Relaxed structures from a DFT study of these cases:
- an N vacancy with added H near the interface of SiO2 on the polar faces of GaN
- an N vacancy near the interface of SiO2 on the polar faces of GaN

They can include metastable forms and reference structures, such as a clean host or a free molecule. Learned potentials proposed many of the starting structures, and made any amorphous part.

A periodic cell (Ga79H7N74O73Si33, charge -2), relaxed in r2SCAN:
266
Lattice="11.4786 0 0 -0.4415 11.4701 0 0.483 -0.349 25.1699" pbc="T T T"
N 2.293 8.898 0.413
N 8.459 7.257 0.488
N 4.595 11.165 0.571
N 9.379 4.232 0.668
N 6.25 4.932 0.713
N 3.221 5.781 0.689
N 0.114 6.525 0.694
N 5.411 8.065 0.658
N 1.888 0.516 0.834
N 1.013 3.522 0.828
N 10.711 9.619 0.797
N 7.723 10.407 0.801
N 10.317 1.244 0.877
N 7.2 1.978 0.863
N 4.113 2.778 0.943
Ga 10.257 7.791 1.24
Ga 4.072 9.401 1.202
Ga 3.723 0.938 1.339
Ga 8.016 5.483 1.255
Ga 1.878 7.108 1.251
Ga 7.198 8.604 1.31
Ga 1.026 10.145 1.318
Ga 6.761 0.169 1.364
Ga 8.977 2.485 1.425
Ga 2.764 4.048 1.433
Ga 11.119 4.786 1.353
Ga 4.998 6.252 1.353
Ga 0.563 1.762 1.493
Ga 5.885 3.239 1.51
Ga 9.455 10.944 1.471
N 8.065 5.55 3.227
N 1.905 7.101 3.214
N 10.259 7.836 3.21
N 7.194 8.596 3.245
N 4.095 9.375 3.185
N 6.758 0.183 3.31
N 3.689 0.949 3.306
N 11.149 4.777 3.297
N 4.991 6.306 3.281
N 1.031 10.13 3.26
N 0.588 1.741 3.401
N 8.957 2.498 3.363
N 5.88 3.247 3.412
N 2.771 4.035 3.356
N 9.424 10.911 3.38
Ga 3.222 5.833 3.945
Ga 0.127 6.58 3.889
Ga 8.515 7.318 3.917
Ga 5.417 8.102 3.902
Ga 2.356 8.866 3.917
Ga 10.744 9.605 3.931
Ga 7.643 10.379 3.949
Ga 4.555 11.135 3.948
Ga 1.921 0.442 3.955
Ga 10.292 1.233 4.02
Ga 7.201 1.958 4.011
Ga 4.099 2.738 3.997
Ga 1.001 3.536 4.004
Ga 9.379 4.298 3.967
Ga 6.324 5.054 3.977
N 0.143 6.582 5.833
N 5.43 8.097 5.847
N 1.915 0.455 5.892
N 10.297 1.237 5.949
N 7.197 1.974 5.936
N 4.106 2.754 5.932
N 1.004 3.53 5.927
N 9.381 4.309 5.902
N 6.32 5.059 5.907
N 3.236 5.83 5.878
N 8.522 7.339 5.851
N 2.366 8.873 5.86
N 10.76 9.636 5.861
N 7.652 10.394 5.877
N 4.567 11.144 5.896
Ga 3.678 0.951 6.543
Ga 2.776 4.056 6.54
Ga 11.149 4.817 6.545
Ga 1.9 7.092 6.525
Ga 10.29 7.856 6.512
Ga 7.198 8.611 6.527
Ga 1.042 10.14 6.538
Ga 9.421 10.893 6.539
Ga 6.781 0.182 6.576
Ga 0.601 1.731 6.571
Ga 8.957 2.522 6.569
Ga 5.89 3.277 6.576
Ga 8.067 5.588 6.608
Ga 5.001 6.325 6.574
Ga 4.13 9.358 6.559
N 10.314 7.892 8.413
N 7.184 8.637 8.428
N 6.797 0.189 8.518
N 3.686 0.959 8.48
N 0.621 1.731 8.524
N 8.948 2.526 8.492
N 5.889 3.277 8.513
N 2.763 4.07 8.46
N 11.14 4.817 8.474
N 8.048 5.599 8.537
N 5.007 6.306 8.52
N 1.913 7.092 8.452
N 4.146 9.358 8.509
N 1.078 10.161 8.476
N 9.44 10.904 8.466
Ga 10.272 1.236 9.074
Ga 4.086 2.786 9.06
Ga 1.001 3.571 9.115
Ga 0.121 6.624 9.101
Ga 2.36 8.85 9.133
Ga 10.788 9.641 9.135
Ga 4.581 11.167 9.111
Ga 1.953 0.442 9.182
Ga 7.2 1.982 9.175
Ga 9.36 4.325 9.18
Ga 3.231 5.836 9.179
Ga 5.504 8.065 9.19
Ga 7.699 10.347 9.185
Ga 6.314 5.047 9.285
Ga 8.548 7.428 9.287
N 4.006 2.783 10.935
N 10.274 1.278 10.987
N 0.1 6.654 10.998
N 10.918 9.736 11.048
N 7.171 1.92 11.13
N 0.947 3.565 11.073
N 9.301 4.331 11.095
N 3.197 5.828 11.094
N 2.411 8.851 11.075
N 7.791 10.279 11.119
N 4.576 11.163 11.079
N 5.529 8.031 11.177
N 1.989 0.487 11.265
N 6.173 4.917 11.291
Ga 0.555 1.747 11.439
Ga 4.206 9.332 11.444
Ga 11.077 4.9 11.646
Ga 6.868 0.059 11.698
Ga 3.804 1.067 11.718
Ga 5.744 3.098 11.712
Ga 10.231 7.963 11.728
Ga 7.707 8.06 11.651
Ga 9.542 10.92 11.687
Ga 8.935 2.53 11.761
Ga 2.735 4.058 11.755
Ga 1.847 7.066 11.802
Ga 4.919 6.302 11.934
Ga 1.13 10.109 11.854
Ga 7.898 5.602 12.018
O 4.878 1.998 13.203
H 2.708 3.927 13.275
H 1.747 6.975 13.319
O 10.627 -0.101 13.37
O 11.086 5.148 13.442
O 6.11 11.176 13.438
O 8.974 1.984 13.502
O 8.39 4.866 13.628
O 1.426 9.697 13.609
O 4.744 6.347 13.793
O 7.488 9.017 13.913
Si 9.73 0.837 14.34
H 8.251 8.6 14.33
Si 9.778 5.202 14.353
Si 6.955 10.442 14.564
Si 4.917 2.375 14.796
O 6.069 3.528 14.92
Si 2.303 9.437 14.911
O 3.147 8.055 15.006
O 3.406 10.641 14.965
O 8.657 -0.155 15.086
Si 3.892 6.619 15.131
O 9.643 6.655 15.168
O 3.461 2.887 15.273
O 2.751 5.451 15.356
O 10.653 1.541 15.486
O 9.967 4.151 15.56
O 5.326 1.153 15.771
O 5.916 10.186 15.792
O 0.949 3.412 15.877
Si 2.464 3.97 15.945
Si 4.566 11.053 16.009
O 7.413 5.668 16.063
Si 10.889 2.994 16.157
Si 6.813 4.147 16.219
O 1.419 9.509 16.259
Si 8.609 6.739 16.398
O 4.78 6.664 16.55
O 8.239 8.332 16.621
O 7.863 3.08 16.834
O 10.421 9.838 16.908
O 5.649 4.324 17.346
O 2.765 4.022 17.517
Si 8.953 9.502 17.509
Si 0.439 9.57 17.501
O 4.028 10.785 17.511
O 10.356 2.924 17.718
O 7.981 10.775 17.759
Si 5.298 5.825 17.858
O 9.185 6.304 17.855
Si 8.785 2.98 18.172
O 0.496 8.17 18.345
O 0.885 10.791 18.498
O 6.65 6.321 18.677
Si 2.769 4.807 18.902
Si 4.736 -0.219 19.031
O 8.429 1.638 18.991
O 4.113 5.723 18.965
Si 8.179 5.84 19.05
O 9.306 9.025 19.024
Si 7.887 0.126 19.065
O 8.381 4.229 19.148
O 1.472 5.765 19.067
O 6.298 0.113 19.175
O 3.924 1.162 19.29
Si 0.988 7.223 19.565
Si 1.101 -0.206 20.039
O 2.766 3.618 19.983
O 3.865 10.033 20.025
Si 3.051 2.071 20.315
O 2.269 7.916 20.267
Si 9.378 9.98 20.342
O 1.605 1.301 20.358
O 8.633 6.525 20.442
O 8.021 10.849 20.397
O 10.567 11.079 20.358
O 11.257 6.981 20.639
Si 2.756 9.299 20.949
O 1.473 10.284 21.032
Si 9.803 7.264 21.283
O 9.582 8.86 21.468
O 3.926 2.205 21.665
O 5.339 0.061 22.308
O 3.202 8.934 22.469
Si 4.828 1.498 22.787
O 9.665 6.721 22.827
O 5.737 8.991 23.365
O 6.05 2.266 23.531
O 4.914 4.492 23.482
O 11.077 4.601 23.509
O 2.329 5.101 23.523
O 1.079 7.694 23.509
O 9.786 2.258 23.579
O 8.36 4.421 23.592
O 6.985 6.603 23.632
O 1.131 1.235 23.704
O 7.791 -0.217 23.753
O 4.293 6.937 23.77
Si 2.254 8.738 23.79
O 8.349 8.676 23.777
Ga 5.603 10.729 23.757
O 9.917 10.7 23.776
O 3.706 1.062 23.94
Ga 6.602 4.033 23.948
Ga 0.753 5.929 23.915
Si 8.537 7.091 23.927
O 1.631 10.249 23.854
Si 9.793 3.796 24.019
Ga 10.866 0.935 24.086
Si 3.779 5.418 24.068
Si 5.743 7.597 24.063
Si 8.454 10.21 24.205
Si 2.311 0.322 24.252
H 7.658 1.6 25.007
H 1.506 3.12 24.975
H 11.145 9.388 24.951
H 4.668 2.457 25.099

A periodic cell (Ga79H7N74O73Si33, charge -2), relaxed in r2SCAN:
266
Lattice="11.4786 0 0 -0.4415 11.4701 0 0.483 -0.349 25.1699" pbc="T T T"
N 2.305 8.924 0.409
N 8.471 7.282 0.478
N 4.608 11.191 0.577
N 9.389 4.258 0.669
N 6.26 4.958 0.713
N 3.232 5.807 0.694
N 0.124 6.552 0.698
N 5.422 8.089 0.662
N 1.903 0.544 0.826
N 1.024 3.549 0.826
N 10.723 9.649 0.797
N 7.734 10.428 0.797
N 10.326 1.268 0.877
N 7.21 2.002 0.864
N 4.126 2.805 0.941
Ga 10.267 7.819 1.239
Ga 4.085 9.425 1.205
Ga 3.737 0.966 1.339
Ga 8.026 5.511 1.253
Ga 1.889 7.136 1.251
Ga 7.211 8.626 1.31
Ga 1.041 10.173 1.312
Ga 6.776 0.191 1.369
Ga 8.987 2.512 1.424
Ga 2.776 4.074 1.433
Ga 11.129 4.812 1.353
Ga 5.01 6.279 1.359
Ga 0.575 1.787 1.486
Ga 5.897 3.267 1.51
Ga 9.462 10.969 1.473
N 8.077 5.583 3.227
N 1.919 7.132 3.212
N 10.269 7.866 3.211
N 7.208 8.624 3.248
N 4.112 9.402 3.19
N 6.773 0.209 3.317
N 3.703 0.98 3.304
N 11.159 4.806 3.296
N 5.007 6.34 3.289
N 1.045 10.161 3.255
N 0.599 1.77 3.394
N 8.967 2.53 3.362
N 5.893 3.279 3.413
N 2.784 4.065 3.356
N 9.429 10.94 3.384
Ga 1.934 0.474 3.949
Ga 3.236 5.864 3.945
Ga 0.141 6.609 3.883
Ga 8.525 7.349 3.926
Ga 5.437 8.133 3.92
Ga 2.371 8.896 3.916
Ga 10.758 9.637 3.925
Ga 4.566 11.165 3.949
Ga 10.303 1.265 4.014
Ga 7.212 1.989 4.009
Ga 4.112 2.769 3.997
Ga 1.013 3.566 3.999
Ga 9.388 4.331 3.967
Ga 6.339 5.086 3.983
Ga 7.652 10.4 3.966
N 0.161 6.612 5.825
N 1.927 0.492 5.885
N 10.307 1.275 5.942
N 7.206 2.009 5.934
N 4.12 2.789 5.931
N 1.017 3.563 5.922
N 9.389 4.344 5.904
N 6.338 5.096 5.914
N 3.254 5.866 5.876
N 8.536 7.373 5.863
N 5.46 8.135 5.873
N 2.383 8.906 5.857
N 10.774 9.675 5.854
N 7.657 10.413 5.903
N 4.575 11.178 5.895
Ga 3.689 0.987 6.543
Ga 2.789 4.093 6.535
Ga 11.16 4.849 6.536
Ga 1.917 7.126 6.522
Ga 10.31 7.89 6.502
Ga 1.059 10.176 6.527
Ga 9.433 10.932 6.528
Ga 6.783 0.221 6.57
Ga 0.613 1.766 6.563
Ga 8.965 2.556 6.564
Ga 5.901 3.316 6.578
Ga 8.083 5.627 6.627
Ga 5.016 6.361 6.586
Ga 7.226 8.628 6.593
Ga 4.146 9.393 6.569
N 1.934 7.127 8.448
N 10.35 7.932 8.389
N 6.795 0.236 8.511
N 3.693 1.001 8.48
N 0.629 1.768 8.517
N 8.949 2.558 8.487
N 5.896 3.322 8.516
N 2.772 4.11 8.452
N 11.146 4.847 8.465
N 5.022 6.344 8.526
N 7.238 8.641 8.528
N 4.161 9.398 8.511
N 1.095 10.204 8.463
N 9.445 10.954 8.456
N 8.066 5.642 8.561
Ga 10.282 1.286 9.069
Ga 4.092 2.829 9.055
Ga 1.014 3.609 9.101
Ga 0.143 6.653 9.078
Ga 2.372 8.887 9.134
Ga 10.802 9.687 9.088
Ga 7.698 10.413 9.137
Ga 4.583 11.202 9.12
Ga 1.96 0.479 9.175
Ga 7.201 2.03 9.178
Ga 9.368 4.35 9.179
Ga 3.247 5.873 9.187
Ga 6.327 5.096 9.288
Ga 5.509 8.097 9.256
Ga 8.625 7.431 9.399
N 3.994 2.828 10.932
N 10.285 1.331 10.985
N 0.089 6.677 10.981
N 10.881 9.76 11.006
N 7.148 2.009 11.135
N 0.951 3.605 11.054
N 9.313 4.314 11.091
N 3.183 5.853 11.097
N 2.367 8.896 11.072
N 7.784 10.551 11.082
N 4.557 11.212 11.082
N 5.42 8.066 11.172
N 1.967 0.511 11.26
N 6.187 4.988 11.299
Ga 0.565 1.797 11.43
H 7.513 9.628 11.434
Ga 10.147 7.976 11.477
Ga 4.171 9.374 11.462
Ga 11.078 4.923 11.625
Ga 3.777 1.105 11.705
Ga 5.718 3.173 11.7
Ga 9.597 11.004 11.682
Ga 6.791 0.219 11.778
Ga 8.924 2.548 11.816
Ga 2.726 4.101 11.758
Ga 1.831 7.102 11.793
Ga 4.909 6.379 11.937
Ga 1.087 10.122 11.861
Ga 7.932 5.478 12.076
Ga 8.46 7.634 13.093
O 4.871 1.961 13.179
H 2.692 3.899 13.271
H 1.7 6.962 13.305
O 10.722 -0.101 13.359
O 11.048 5.067 13.435
O 6.12 11.069 13.442
O 8.838 1.732 13.452
O 8.414 4.467 13.622
O 1.394 9.67 13.605
O 4.701 6.299 13.796
O 7.369 8.776 13.95
Si 9.7 0.7 14.336
Si 9.738 5.028 14.339
Si 6.96 10.219 14.514
Si 4.9 2.301 14.782
O 6.025 3.473 14.914
Si 2.281 9.39 14.897
O 3.426 10.554 14.916
O 9.448 6.575 14.993
O 3.068 7.977 15.018
O 8.268 11.067 15.02
Si 3.837 6.551 15.127
O 3.44 2.796 15.267
O 2.708 5.361 15.335
O 10.538 1.503 15.483
O 5.335 1.072 15.73
O 10.037 4.171 15.657
O 5.92 10.083 15.777
O 0.948 3.264 15.893
Si 2.446 3.881 15.939
O 7.321 5.633 15.998
Si 4.584 10.966 15.966
Si 10.875 2.915 16.189
Si 6.773 4.097 16.202
Si 8.511 6.711 16.327
O 1.413 9.514 16.252
O 4.716 6.589 16.553
O 8.214 8.296 16.606
O 7.868 3.068 16.803
O 10.41 9.804 16.874
O 5.633 4.26 17.353
O 2.758 3.97 17.507
Si 8.933 9.482 17.463
Si 0.423 9.551 17.485
O 4.01 10.734 17.466
O 10.338 2.834 17.744
O 7.969 10.762 17.725
O 9.141 6.235 17.751
Si 5.268 5.764 17.855
Si 8.758 2.94 18.164
O 0.492 8.148 18.326
O 0.856 10.773 18.486
O 6.632 6.279 18.642
Si 2.743 4.759 18.891
Si 4.697 -0.25 18.983
Si 7.849 0.088 19.035
O 8.357 1.613 18.978
O 1.453 5.731 19.029
O 4.1 5.653 18.979
Si 8.171 5.809 18.995
O 9.291 9.011 18.983
O 6.262 0.057 19.143
O 8.375 4.202 19.129
O 3.899 1.144 19.232
Si 0.986 7.192 19.54
Si 1.072 -0.253 20.036
O 2.7 3.569 19.971
O 3.804 10.031 20.001
O 2.281 7.861 20.241
Si 3.045 2.031 20.293
Si 9.352 9.961 20.304
O 10.529 11.074 20.334
O 1.619 1.23 20.391
O 8.647 6.511 20.372
O 7.986 10.814 20.366
O 11.259 6.963 20.621
Si 2.725 9.258 20.926
O 1.399 10.185 21.012
Si 9.795 7.249 21.244
O 9.566 8.842 21.429
O 3.961 2.195 21.613
O 5.339 0.063 22.317
O 3.195 8.914 22.443
Si 4.844 1.516 22.768
O 9.642 6.718 22.791
O 5.739 9.013 23.374
O 6.07 2.285 23.505
O 4.913 4.5 23.492
O 11.081 4.633 23.513
O 2.335 5.131 23.529
O 1.069 7.729 23.523
O 9.798 2.283 23.58
O 8.365 4.439 23.595
O 6.99 6.625 23.631
O 1.138 1.259 23.704
O 7.805 -0.196 23.751
O 4.305 6.954 23.773
O 8.367 8.697 23.765
Si 2.263 8.76 23.781
O 1.675 10.284 23.835
O 9.931 10.72 23.774
Ga 5.617 10.752 23.766
O 3.711 1.119 23.926
Ga 6.608 4.05 23.945
Ga 0.76 5.959 23.918
Si 8.544 7.111 23.913
Si 9.801 3.821 24.02
Ga 10.874 0.957 24.084
Si 3.787 5.439 24.074
Si 5.751 7.618 24.068
Si 2.33 0.357 24.244
Si 8.468 10.23 24.201
H 7.668 1.622 25.008
H 1.518 3.15 24.973
H 11.152 9.416 24.951
H 4.673 2.482 25.096

A periodic cell (Ga79H7N74O73Si33, charge -2), relaxed in r2SCAN:
266
Lattice="11.4786 0 0 -0.4415 11.4701 0 0.483 -0.349 25.1699" pbc="T T T"
N 2.3 8.86 0.434
N 8.464 7.215 0.489
N 4.604 11.123 0.584
N 9.386 4.19 0.68
N 6.256 4.893 0.731
N 3.232 5.743 0.699
N 0.123 6.485 0.705
N 5.417 8.028 0.669
N 1.02 3.476 0.836
N 10.711 9.572 0.818
N 7.727 10.366 0.816
N 1.888 0.465 0.856
N 10.321 1.196 0.893
N 7.206 1.933 0.88
N 4.12 2.734 0.955
Ga 4.081 9.361 1.221
Ga 3.728 0.892 1.345
Ga 8.024 5.444 1.265
Ga 1.887 7.068 1.264
Ga 10.258 7.744 1.254
Ga 7.206 8.561 1.323
Ga 1.027 10.096 1.337
Ga 6.766 0.121 1.384
Ga 8.983 2.44 1.435
Ga 2.773 4.006 1.434
Ga 11.129 4.744 1.359
Ga 5.008 6.218 1.367
Ga 0.567 1.715 1.505
Ga 5.893 3.195 1.521
Ga 9.455 10.896 1.492
N 8.076 5.504 3.239
N 1.914 7.055 3.228
N 10.262 7.783 3.228
N 4.109 9.326 3.208
N 6.77 0.125 3.332
N 3.699 0.897 3.315
N 11.161 4.729 3.302
N 5.005 6.268 3.296
N 7.205 8.544 3.263
N 1.033 10.076 3.281
N 0.595 1.686 3.412
N 8.966 2.442 3.374
N 5.891 3.198 3.423
N 2.784 3.987 3.357
N 9.425 10.851 3.404
Ga 3.236 5.785 3.947
Ga 0.134 6.532 3.899
Ga 8.52 7.268 3.947
Ga 5.435 8.058 3.938
Ga 2.368 8.82 3.932
Ga 1.931 0.388 3.963
Ga 10.3 1.172 4.029
Ga 7.208 1.903 4.019
Ga 4.108 2.687 3.999
Ga 1.015 3.484 3.999
Ga 9.39 4.245 3.966
Ga 6.333 5.007 3.983
Ga 10.748 9.546 3.956
Ga 7.646 10.316 3.989
Ga 4.564 11.086 3.966
N 0.153 6.53 5.845
N 1.928 0.393 5.899
N 7.204 1.909 5.943
N 4.116 2.698 5.932
N 1.024 3.468 5.918
N 9.399 4.241 5.899
N 6.33 5.009 5.909
N 3.258 5.78 5.876
N 8.528 7.278 5.889
N 5.46 8.059 5.894
N 2.381 8.829 5.875
N 10.761 9.563 5.891
N 7.651 10.314 5.93
N 4.577 11.094 5.915
N 10.308 1.157 5.959
Ga 2.792 4.007 6.533
Ga 11.172 4.752 6.526
Ga 1.922 7.041 6.514
Ga 6.786 0.123 6.605
Ga 3.688 0.899 6.554
Ga 0.615 1.671 6.561
Ga 8.969 2.449 6.551
Ga 5.9 3.228 6.572
Ga 8.08 5.512 6.611
Ga 5.019 6.281 6.591
Ga 10.293 7.784 6.559
Ga 7.226 8.534 6.637
Ga 4.143 9.316 6.588
Ga 1.042 10.085 6.552
Ga 9.421 10.817 6.569
N 2.782 4.028 8.448
N 11.179 4.737 8.449
N 1.948 7.047 8.429
N 3.692 0.912 8.492
N 0.632 1.663 8.507
N 8.968 2.428 8.467
N 5.901 3.233 8.496
N 8.076 5.47 8.53
N 5.034 6.285 8.528
N 10.311 7.792 8.472
N 4.153 9.331 8.543
N 1.054 10.108 8.494
N 9.425 10.807 8.505
N 6.803 0.128 8.555
N 7.246 8.523 8.585
Ga 10.293 1.146 9.046
Ga 4.108 2.749 9.048
Ga 1.036 3.491 9.1
Ga 9.414 4.213 9.108
Ga 0.177 6.538 9.075
Ga 2.35 8.803 9.122
Ga 1.96 0.392 9.186
Ga 7.204 1.95 9.158
Ga 3.262 5.795 9.174
Ga 10.775 9.547 9.16
Ga 4.582 11.14 9.159
Ga 6.329 5.009 9.318
Ga 5.494 8.033 9.252
Ga 7.683 10.29 9.265
Ga 8.587 7.19 9.431
N 10.301 1.138 10.945
N 4.043 2.783 10.914
N 0.268 6.523 10.948
N 9.536 4.064 11.021
N 7.171 1.976 11.103
N 1.013 3.455 11.05
N 3.249 5.808 11.079
N 2.322 8.84 11.055
N 10.851 9.592 11.099
N 6.222 4.995 11.242
N 5.362 8.103 11.23
N 7.699 10.361 11.232
N 4.552 11.184 11.154
N 1.989 0.44 11.252
H 8.808 4.644 11.44
Ga 0.55 1.666 11.457
Ga 4.05 9.385 11.474
Ga 11.233 4.806 11.643
Ga 8.979 2.353 11.715
Ga 5.781 3.218 11.687
Ga 2.78 4.039 11.73
Ga 9.538 10.846 11.736
Ga 6.8 0.209 11.793
Ga 3.785 1.113 11.758
Ga 1.934 7.021 11.798
Ga 10.472 7.77 11.775
Ga 4.973 6.265 11.94
Ga 1.078 10.093 11.866
Ga 8.345 6.842 12.154
Ga 7.014 8.693 12.191
O 4.742 2.096 13.21
H 2.661 4.007 13.245
O 8.587 5.354 13.232
O 10.778 -0.051 13.329
H 1.774 7.045 13.311
O 11.248 5.143 13.423
O 9.069 1.962 13.473
O 6.648 0.31 13.58
O 1.456 9.784 13.615
O 4.723 6.308 13.788
O 6.717 9.244 13.899
Si 9.87 5.315 14.218
Si 9.813 0.808 14.323
Si 6.827 10.686 14.579
Si 4.794 2.548 14.777
O 6.026 3.634 14.823
O 3.268 8.203 14.873
Si 2.36 9.539 14.901
O 3.405 10.791 14.974
O 8.334 11.195 14.975
Si 3.899 6.728 15.101
O 3.351 3.141 15.193
O 9.773 4.063 15.243
O 9.813 6.642 15.209
O 2.669 5.671 15.419
O 10.683 1.563 15.485
O 0.816 3.645 15.806
O 5.08 1.415 15.886
Si 2.346 4.166 15.924
O 7.459 5.728 15.916
O 5.924 10.624 15.934
Si 10.787 3.093 16.026
Si 4.914 -0.179 16.083
Si 6.777 4.247 16.123
Si 8.661 6.782 16.325
O 1.511 9.502 16.271
O 4.787 6.814 16.514
O 8.303 8.368 16.559
O 7.767 3.143 16.769
O 10.507 9.857 16.864
O 5.608 4.455 17.237
Si 9.024 9.535 17.435
O 2.642 4.091 17.501
Si 0.503 9.576 17.494
O 3.904 10.899 17.546
O 10.257 3.109 17.586
O 8.087 10.834 17.683
Si 5.274 5.938 17.801
O 9.161 6.311 17.804
Si 8.704 3.061 18.092
O 0.534 8.171 18.33
O 0.934 10.788 18.51
O 6.628 6.411 18.616
O 8.416 1.692 18.892
Si 2.764 4.849 18.896
O 4.086 5.798 18.898
Si 7.93 0.16 18.971
Si 8.141 5.893 18.997
O 9.355 9.067 18.968
Si 4.764 -0.203 19.059
O 6.342 0.073 19.076
O 8.281 4.276 19.101
O 1.469 5.783 19.161
O 4.02 1.19 19.415
Si 0.985 7.26 19.59
Si 1.146 -0.169 20.037
O 2.872 3.656 19.97
O 3.929 10.021 20.037
O 1.613 1.365 20.302
O 2.244 7.978 20.303
Si 9.399 10.009 20.296
O 8.07 10.92 20.319
Si 3.075 2.109 20.351
O 8.606 6.557 20.395
O 10.623 11.07 20.376
O 11.228 7.044 20.635
Si 2.793 9.342 20.973
O 1.568 10.398 21.062
Si 9.761 7.294 21.258
O 9.51 8.887 21.438
O 3.854 2.221 21.764
O 5.354 0.063 22.302
O 3.221 8.952 22.495
Si 4.809 1.477 22.817
O 9.635 6.713 22.791
O 5.74 8.965 23.378
O 4.936 4.492 23.476
O 11.067 4.589 23.518
O 2.339 5.049 23.541
O 1.111 7.644 23.507
O 6.026 2.243 23.576
O 9.802 2.226 23.59
O 8.364 4.388 23.606
O 6.978 6.571 23.64
O 1.14 1.195 23.724
O 7.795 -0.247 23.768
O 4.28 6.921 23.786
O 8.344 8.643 23.793
Si 2.268 8.703 23.805
Ga 5.603 10.707 23.754
O 9.92 10.661 23.794
Ga 0.768 5.89 23.924
Si 8.533 7.057 23.923
O 1.598 10.193 23.886
O 3.72 0.973 23.976
Si 9.798 3.763 24.031
Ga 6.607 4.008 23.965
Ga 10.871 0.894 24.099
Si 3.788 5.391 24.077
Si 5.74 7.57 24.074
Si 8.455 10.176 24.219
Si 2.307 0.265 24.274
H 7.661 1.55 25.024
H 1.513 3.068 24.983
H 11.147 9.346 24.972
H 4.694 2.411 25.112
